DFT results

PBEsol predicts that cubic NbNi4Al (space group F-43m) has a Poisson's ratio νH in the Hill approximation of 0.316, a longitudinal sound velocity vl (polycrystalline) of 6.441 km/s, a polycrystalline shear wave velocity of 3.344 km/s and a ΘD (elastic) of 485.7 K.
PBEsol+DMFT gives orthorhombic Fe3Co2Pt6Ni (space group Amm2) (under 1.5 GPa pressure) a largest long-lived d-shell local moment in the paramagnetic state of 2.628 μ_B and a maximum equal-time d-shell moment of 2.848 μ_B.
LDA+U gives RhSi4O10 (space group P4/ncc) a directional harmonic mean hole mass ⟨1/mh*⟩⁻¹ of 3.568 m0 and a maximum spin magnetic moment on a single atom of 1.647 μ_B.
r2SCANh gives PbIn2SnO6 (space group R-3) (at 3 GPa) a calculated smallest valence-to-conduction band gap at the same k-point of 3.056 eV.
LDA gives monoclinic W3Se4Te2 (space group Cm) (under 4.5 GPa pressure) a DOS within ~0.2 eV of EF of 0.450 states/eV per atom.
rVV10 predicts that triclinic C8H8OSe2 (space group P-1) has a calculated smallest valence-to-conduction band gap at the same k-point of 1.802 eV.
r²SCAN gives a sheet of Sb2S3 (+1.6% uniaxial strain along a shortest lattice vector) a calculated band gap Eg of 1.48 eV.
PBEsol+D3 predicts that MgHgTe2 (space group Pmn21) (+1.5% uniaxial strain along [010]) has a directional harmonic mean hole mass ⟨1/mh*⟩⁻¹ of 0.189 m0.
rMS-RPBEl predicts that tetragonal MoNi2Cu (space group P4/mmm) has a DOS within ~0.2 eV of EF of 0.724 states/eV per atom and a Fermi-surface average of vF of 3.715 10⁵ m/s.
r2SCAN+D3(BJ) gives triclinic C17H10N5O8Te4 (space group P-1) (remark: doubtful) a directional harmonic mean hole mass ⟨1/mh*⟩⁻¹ of 1.228 m0.
RPA@r2SCAN predicts that hexagonal MgV2B6 (space group P6/mmm) has a ΔEf of -0.52 eV atom⁻¹.
PBEsol predicts that hexagonal ZrMnGe (space group P-62m) (UUD spin structure) has a ⟨dNN⟩ of 2.588 angstrom.
r²SCAN gives tetragonal MnAlSn (space group P4/nmm) (moments alternating up-down-up-down) a net magnetic moment μ of 0.00 μ_B/atom.
PBEsol predicts that tetragonal Ti2NbCu12 (space group I4/m) has a cell volume per atom of 12.3 Å³ per atom.
PBEsol+DMFT predicts that Fe3NiS6 (space group R-3) has a largest long-lived d-shell local moment in the paramagnetic state of 2.120 μ_B and a maximum equal-time d-shell moment of 2.522 μ_B.
HSE06+D3(BJ) gives trigonal TiMo2S2Se4 (space group P3m1) (-3% [1-100] uniaxial strain, lateral dimensions fixed) a calculated band gap Eg of 0.00 eV.